Calculated properties

Formula	Case	Method	Remark	Δ‡G at 25 °C (greatest increase from the reactants or any preceding local minimum) [kJ mol⁻¹]	log₁₀(k_TST/s⁻¹) per bond (25 °C, [etchant] = 1 M)
cleavage of the Si–N bond of the silicon nitride cluster model Si(NH2)F2-NHSiH3 by HF in aqueous solution	3 extra explicit H2O, [etchant] = 1 M, associative pathway	ωB97M-V/C-PCM//B3LYP-D4	this method missed its lab check; ωB97M-V's Si-N barriers are far below those from measured etch rates	42.8	5.3